Computed values

Formula; System; Functional; Remark; Apparent activation barrier, referenced to the gas-phase reactant [eV]
fragmentation of surface-bound Al(C2H5)3 into Al(C2H5)2 and C2H5 adsorbates on Al-terminated Al3Ta(110) after preadsorption of 7.2 × 10¹⁴ Cl atoms/cm²; lateral cell area: 1.4 nm²; RPBE//rev-vdW-DF2; "the barrier may be far too high, as the path may not begin at the reactant's lowest pose; the surface itself rearranges; counts from the reactant's rearranged layer; the top may be too high, as its layer is in a higher form than the reactant's; may include a further rebuilding of the surface; any barrier to entering the layer is left out"; 0.78
dissociation of adsorbed CH3CH2I into C2H5* and I* on Ru(0001) bearing 1.3 1,5-cyclooctadiene per nm²; 1.59 nm² cell, cod: 1,5-cyclooctadiene; r2SCAN+rVV10//rev-vdW-DF2; "the same calculation in rev-vdW-DF2 missed its lab check on clean surfaces' barriers; any barrier to entering the layer is left out; further bonds break past the saddle"; -1.28
N2H4* → 2 NH2* on F-precovered Ir(211) (12.8 F/nm²); lateral cell area: 1.09 nm²; optB88-vdW//rev-vdW-DF2; "the same calculation in rev-vdW-DF2 missed its lab check on clean surfaces' barriers; the layer rearranges into a higher form than its reference, and a lower one may exist; any barrier to entering the layer is left out"; -2.14
surface reaction SiH3Cl* → SiH3* + Cl* on silicon-terminated tetragonal MoSi2(112) precovered with 1.8 C6H6/nm²; lateral cell area: 1.65 nm²; RPBE//rev-vdW-DF2; -; 0.99
Rh(acac)(CO)2(a) → Rh(CO)2(a) + acac(a) on Al-covered Rh(111), 11.4 Al per nm²; 1.57 nm² cell, acac: acetylacetonate; rev-vdW-DF2; "this method missed its lab check on clean surfaces' barriers; the layer has a lower arrangement that the search missed; the barrier may be far too high, as the path may not begin at the reactant's lowest pose; the surface itself rearranges; the layer rearranges into a higher form than its reference, and a lower one may exist; the search may have missed a lower arrangement of the layer"; -3.69
surface reaction Al(CH3)2Cl* → Al(CH3)2* + Cl* on the (110) face of NiAl with mixed Al–Ni termination and 2.4 preadsorbed OCH(CH3)CH2N(CH3)2 per nm²; 1.64 nm² cell, dmap: 1-dimethylamino-2-propoxide; RPBE//rev-vdW-DF2; "the layer has a lower arrangement that the search missed; any barrier to entering the layer is left out"; 0.32
loss of one O atom from adsorbed HCHO to the Mo(110) surface, leaving CH2* and O*, at a N(CH3)2 precoverage of 4.5 per nm²; lateral cell area: 1.12 nm²; optB88-vdW//rev-vdW-DF2; "the same calculation in rev-vdW-DF2 missed its lab check on clean surfaces' barriers; the layer rearranges into a higher form than its reference, and a lower one may exist; any barrier to entering the layer is left out"; -1.17
the reaction WOCl4* → WCl4* + O* on Si-terminated tetragonal WSi2(112) precovered with 6.4 Cl per nm²; 1.24 nm² cell; rev-vdW-DF2; "this method missed its lab check on clean surfaces' barriers; the layer has a lower arrangement that the search missed; the saddle has no imaginary mode on a rigid slab; the surface itself rearranges; the layer rearranges into a higher form than its reference, and a lower one may exist; may include a further rebuilding of the surface; DFT didn't follow the whole path; the saddle is mainly another motion than the bond's breaking"; 0.95
SiHCl3* → SiHCl2* + Cl* step on Si-terminated Mo3Si(110) at a N(CH3)2 precoverage of 3.7 nm⁻²; lateral cell area: 1.35 nm²; RPBE//rev-vdW-DF2; "the barrier may be too high, as the path starts above the reactants' lowest state; the search may have missed a lower arrangement of the layer; a lower path may have been missed; DFT didn't follow the whole path"; 2.45
the reaction Ni(dmap)2* → Ni(dmap)* + dmap* on Ni/Si-terminated NiSi(111) precovered with 3.9 I per nm²; 1.54 nm² cell, dmap: 1-dimethylamino-2-propoxide; r2SCAN+rVV10//rev-vdW-DF2; "the same calculation in rev-vdW-DF2 missed its lab check on clean surfaces' barriers; any barrier to entering the layer is left out"; -3.59
reaction Co(iPr-dad)2* → Co(iPr-dad)* + iPr-dad* on Co/Si-terminated CoSi(100) precovered with 3.8 I per nm²; 1.56 nm² cell, iPr-dad: 1,4-diisopropyl-1,4-diazabutadiene; optB88-vdW//rev-vdW-DF2; "the same calculation in rev-vdW-DF2 missed its lab check on clean surfaces' barriers; the barrier may be too high, as the path starts above the reactants' lowest state; the search may have missed a lower arrangement of the layer; a lower path may have been missed; any barrier to entering the layer is left out; DFT didn't follow the whole path"; -1.09
reaction Rh(CH2CHCH2)(CO)2* → Rh(CH2CHCH)(CO)2* + H* on Si-terminated MnP-type RhSi(011) (axes b < a < c) precovered with 3.8 CH2CHCH2 per nm²; lateral cell area: 1.58 nm²; rev-vdW-DF2; "this method missed its lab check on clean surfaces' barriers; the layer has a lower arrangement that the search missed; the barrier may be far too high, as the path may not begin at the reactant's lowest pose; the barrier may be too low, as DFT didn't follow the whole path; any barrier to entering the layer is left out"; -0.42